Cs2ZrCl6 (cesium zirconium chloride) (P-3m1), uniaxial ε_[1-100] = +1.5%, ε_⊥ = 0 / HSE06 (remark: without LO-TO splitting) / highest zone-center phonon frequency: 319 cm⁻¹
SrAg2GaSn (Imm2) / PBEsol (remark: without LO-TO splitting) / highest zone-center phonon frequency: 205 cm⁻¹
NbMo7 (P4/mmm) / HSE06 (remark: without LO-TO splitting) / highest zone-center phonon frequency: 274 cm⁻¹
BaCuAs2 (Cmcm), biaxially strained by -0.5% in the (001) plane / PBEsol (remark: without LO-TO splitting) / highest zone-center phonon frequency: 201 cm⁻¹
La3InS6 (R3) / PBEsol (remark: without LO-TO splitting) / highest zone-center phonon frequency: 302 cm⁻¹
CdPb3Sn2Te6 (Pm), at 3 GPa / r2SCAN (remark: without LO-TO splitting) / highest zone-center phonon frequency: 138 cm⁻¹
LiCuSc2S4 (I-42m), same cell size and shape as LiCuSc2Se4 / r2SCAN (remark: without LO-TO splitting) / highest zone-center phonon frequency: 304 cm⁻¹
TiRhNi2 (I4/mmm), same cell size and shape as TiRhCu2 / r2SCAN (remark: without LO-TO splitting) / highest zone-center phonon frequency: 224 cm⁻¹